Computed values

orthorhombic CaMg2Rh (Pnma, orthorhombic) by r2SCAN -> phonon cutoff frequency 300 cm^-1, average phonon frequency 172 cm^-1, first-moment Debye temperature 330 K, widest gap in the phonon density of states 0 cm^-1, vibrational zero-point energy 32.0 meV atom⁻¹, constant-volume specific heat capacity at 298 K 0.488 kJ/(kg K)